beta-carborundum, substitutional Mo on the Si site (Mo_Si), lowest-energy structure taken separately for each charge by HSE06 (remark: not checked against measurements) => defect relaxation volume for q = 0 7.5 Å³, rate of change of formation energy with (001) in-plane biaxial tensile strain at charge 0 -143 meV/%, strain coefficient of the formation energy for uniaxial stress along [110], tension positive, charge state q = 0 -76 meV/%
zinc blende gallium monoarsenide in F-43m, substitutional P on the Ga site (P_Ga), lowest-energy structure taken separately for each charge by DD-r2SCAN => relaxation volume ΔV_rel of the +1 charge state, Fermi energy at the valence band edge 3.2 Å³, relaxation volume at charge +1, Fermi level at the bottom of the conduction band 21.5 Å³, strain derivative of the defect formation energy, dE_f/dε, for biaxial tension in the (001) plane, q = +1, E_F at the VBM -17 meV/%, strain coefficient of the formation energy for uniaxial stress along [110], tension positive, charge state q = +1, E_F = VBM -8 meV/%
zinc-blende SiGe in F-43m, Mn on Si's site, an ordered alloy, in its lowest form at each charge by DD-r2SCAN (remark: not checked against measurements) => defect relaxation volume for q = 0 5.2 Å³, biaxial strain coefficient of the defect formation energy ((001) plane, tensile positive), lowest value over all orientations, charge state 0 -77 meV/%, upper bound over defect orientations of the formation energy change per unit tensile biaxial strain in the (001) plane, defect charge 0 -17 meV/%, minimum ∂E_form/∂ε over orientations, uniaxial tension along [110] with lateral relaxation, charge state 0 -37 meV/%, strain derivative of the defect formation energy for uniaxial stress along [110] (tensile strain positive), charge state 0, maximum over defect orientations -8 meV/%
InGaZnO4 in P2/m, #10, Tc atom occupying a Ga lattice site, cation-ordered phase, lowest-total-energy configuration at each defect charge by r²SCAN (remark: not checked against measurements) => relaxation volume ΔV_rel of the +2 charge state, Fermi energy at the valence band edge 10.4 Å³, relaxation volume at charge +2, Fermi level at the bottom of the conduction band 16.7 Å³
diamond cubic Si in Fd-3m, Ag on Si's site, in its lowest form at each charge by HSE06 => relaxation volume ΔV_rel of the -2 charge state, Fermi energy at the valence band edge 4.4 Å³, relaxation volume at charge -2, Fermi level at the bottom of the conduction band 10.1 Å³, lower bound over defect orientations of the formation energy change per unit tensile biaxial strain in the (001) plane, charge -2, Fermi level at VBM -112 meV/%, largest (most positive) strain derivative of the formation energy among defect orientations, (001) biaxial tension, charge state -2, Fermi level at the valence band maximum 5 meV/%, strain derivative of the defect formation energy for uniaxial stress along [110] (tensile strain positive), charge state -2, E_F at the VBM, minimum over defect orientations -52 meV/%, maximum strain derivative of the defect formation energy over orientations, uniaxial tension along [110], charge state -2, Fermi level at the VBM 2 meV/%
wurtzite AlN in P63mc, Mg on Al's site next to O on N's site, in its lowest form at each charge by DD-r2SCAN (remark: not checked against measurements) => relaxation volume ΔV_rel of the +1 charge state, Fermi energy at the valence band edge 3.9 Å³, relaxation volume at charge +1, Fermi level at the bottom of the conduction band 10.9 Å³, strain derivative of the defect formation energy, dE_f/dε, for biaxial tension in the (001) plane, q = +1, E_F at the VBM -49 meV/%, strain derivative of the defect formation energy for uniaxial stress along [100] (tensile strain positive), charge state +1, E_F at the VBM, minimum over defect orientations -19 meV/%, maximum strain derivative of the defect formation energy over orientations, uniaxial tension along [100], charge state +1, Fermi level at the VBM -14 meV/%
hexagonal gallium mononitride, F in an interstitial position paired with substitutional Ge on the Ga site (F_i–Ge_Ga), lowest-energy structure taken separately for each charge by HSE06 (remark: the pair may not be bound; not checked against measurements) => relaxation volume ΔV_rel of the +2 charge state, Fermi energy at the valence band edge 11.8 Å³, relaxation volume at charge +2, Fermi level at the bottom of the conduction band 24.0 Å³, strain derivative of the defect formation energy, dE_f/dε, for biaxial tension in the (001) plane, q = +2, E_F at the VBM -136 meV/%, strain derivative of the defect formation energy for uniaxial stress along [100] (tensile strain positive), charge state +2, E_F at the VBM, minimum over defect orientations -59 meV/%, maximum strain derivative of the defect formation energy over orientations, uniaxial tension along [100], charge state +2, Fermi level at the VBM -32 meV/%
β-trisilicon tetranitride, substitutional Pt on the Si site (Pt_Si), lowest-energy structure taken separately for each charge by r²SCAN (remark: not checked against measurements) => relaxation volume ΔV_rel of the +1 charge state, Fermi energy at the valence band edge 6.5 Å³, relaxation volume at charge +1, Fermi level at the bottom of the conduction band 8.8 Å³
disilicon dinitride oxide in Cmc21, substitutional B on the Si site (B_Si), lowest-energy structure taken separately for each charge by DD-r2SCAN (remark: not checked against measurements) => defect relaxation volume for q = 0 -8.5 Å³
theta-CuAl2 in I4/mcm, Ge on Cu's site by r²SCAN (remark: not checked against measurements) => Ω_rel 8.2 Å³, biaxial strain coefficient of the formation energy, (001) plane, tensile strain positive -26 meV/%, strain derivative of the defect formation energy under uniaxial tension along [100] -8 meV/%
alpha-Al2O3 in R-3c, Be on Al's site, in its lowest form at each charge by DD-r2SCAN (remark: not checked against measurements) => relaxation volume ΔV_rel of the +1 charge state, Fermi energy at the valence band edge 1.9 Å³, relaxation volume at charge +1, Fermi level at the bottom of the conduction band 9.9 Å³
rutile germanium(IV) oxide, substitutional Ni on the Ge site (Ni_Ge), lowest-energy structure taken separately for each charge by r²SCAN (remark: not checked against measurements) => defect relaxation volume for q = 0 -1.8 Å³, rate of change of formation energy with (001) in-plane biaxial tensile strain at charge 0 42 meV/%, strain coefficient of the formation energy for uniaxial stress along [100], tension positive, charge state q = 0 11 meV/%
hafnium zirconate in Pc, Ti in an interstitial position (Ti_i), atomically ordered alloy, minimum-energy site along the migration pathway by GGA-PBEsol (remark: depends on the cell's size; a rival form or path lies close; not checked against measurements) => relaxation volume ΔV_rel of the +2 charge state, Fermi energy at the valence band edge 15.6 Å³, relaxation volume at charge +2, Fermi level at the bottom of the conduction band 20.1 Å³
m-hafnium(IV) oxide, substitutional S on the O site (S_O), lowest-energy structure taken separately for each charge by HSE06 (remark: not checked against measurements) => relaxation volume ΔV_rel of the +2 charge state, Fermi energy at the valence band edge 7.0 Å³, relaxation volume at charge +2, Fermi level at the bottom of the conduction band 7.1 Å³, strain derivative of the defect formation energy, dE_f/dε, for biaxial tension in the (001) plane, q = +2, E_F at the VBM -188 meV/%, strain coefficient of the formation energy for uniaxial stress along [100], tension positive, charge state q = +2, E_F = VBM -4 meV/%
monoclinic ZrO2 in P21/c, interstitial Ag, in the lowest form on its migration path by HSE06 (remark: a rival form or path lies close; not checked against measurements) => relaxation volume ΔV_rel of the +1 charge state, Fermi energy at the valence band edge 11.2 Å³, relaxation volume at charge +1, Fermi level at the bottom of the conduction band 10.6 Å³
diamond-cubic germanium, Mn in an interstitial position (Mn_i), lowest-energy structure taken separately for each charge by HSE06 => relaxation volume ΔV_rel of the +2 charge state, Fermi energy at the valence band edge 17.0 Å³, relaxation volume at charge +2, Fermi level at the bottom of the conduction band 33.2 Å³, strain derivative of the defect formation energy, dE_f/dε, for biaxial tension in the (001) plane, q = +2, E_F at the VBM -100 meV/%, strain coefficient of the formation energy for uniaxial stress along [110], tension positive, charge state q = +2, E_F = VBM -49 meV/%
rhombohedral lanthanum aluminium oxide, Cu in an interstitial position (Cu_i), most stable configuration on the diffusion path by r²SCAN (remark: rough, as the host's stress is far from linear; a rival form or path lies close; not checked against measurements) => relaxation volume ΔV_rel of the +1 charge state, Fermi energy at the valence band edge 14.8 Å³, relaxation volume at charge +1, Fermi level at the bottom of the conduction band 13.9 Å³
diamond (carbon), H in an interstitial position paired with an Al substitutional (H_i–Al_C), lowest-energy structure taken separately for each charge by HSE06 (remark: the pair may not be bound) => relaxation volume ΔV_rel of the -1 charge state, Fermi energy at the valence band edge 14.9 Å³, relaxation volume at charge -1, Fermi level at the bottom of the conduction band 14.1 Å³, lower bound over defect orientations of the formation energy change per unit tensile biaxial strain in the (001) plane, charge -1, Fermi level at VBM -820 meV/%, largest (most positive) strain derivative of the formation energy among defect orientations, (001) biaxial tension, charge state -1, Fermi level at the valence band maximum -674 meV/%, strain derivative of the defect formation energy for uniaxial stress along [110] (tensile strain positive), charge state -1, E_F at the VBM, minimum over defect orientations -520 meV/%, maximum strain derivative of the defect formation energy over orientations, uniaxial tension along [110], charge state -1, Fermi level at the VBM -287 meV/%
α-quartz SiO2 in P3221, Tc on Si's site, in its lowest form at each charge by DD-r2SCAN (remark: not checked against measurements) => relaxation volume ΔV_rel of the -1 charge state, Fermi energy at the valence band edge 32.9 Å³, relaxation volume at charge -1, Fermi level at the bottom of the conduction band 12.2 Å³
magnesium monoxide in Fm-3m, substitutional Co on the Mg site (Co_Mg), lowest-energy structure taken separately for each charge by HSE06 (remark: not checked against measurements) => defect relaxation volume for q = 0 0.7 Å³
Nb in Im-3m, Al on Nb's site next to a vacancy of Nb, in the lowest form on its migration path by GGA-PBEsol (remark: a rival form or path lies close; this method missed its lab check) => Ω_rel -10.3 Å³
beta-gallium sesquioxide, substitutional Pb on the Ga site (Pb_Ga), lowest-energy structure taken separately for each charge by HSE06 (remark: not checked against measurements) => relaxation volume ΔV_rel of the +1 charge state, Fermi energy at the valence band edge 10.6 Å³, relaxation volume at charge +1, Fermi level at the bottom of the conduction band 18.0 Å³, strain derivative of the defect formation energy, dE_f/dε, for biaxial tension in the (001) plane, q = +1, E_F at the VBM -177 meV/%, strain coefficient of the formation energy for uniaxial stress along [100], tension positive, charge state q = +1, E_F = VBM -31 meV/%
elemental rhodium in Fm-3m, Co substitutional (Co_Rh) by r²SCAN => Ω_rel (supercell size: 216 sites) -2.0 Å³, separation between the defect atom and its nearest Rh neighbour 2.67 Å, Bader charge on the Co point-defect atom 0.50 e, local magnetic moment of the Co defect atom, positive when parallel to the cell's total moment 2.14 μB
boron nitride in F-43m, H in an interstitial position paired with H in an interstitial position (H_i–H_i), lowest-energy structure taken separately for each charge by HSE06 (remark: not checked against measurements) => defect relaxation volume for q = 0 7.5 Å³, rate of change of formation energy with (001) in-plane biaxial tensile strain at charge 0 -294 meV/%, minimum ∂E_form/∂ε over orientations, uniaxial tension along [110] with lateral relaxation, charge state 0 -209 meV/%, strain derivative of the defect formation energy for uniaxial stress along [110] (tensile strain positive), charge state 0, maximum over defect orientations -87 meV/%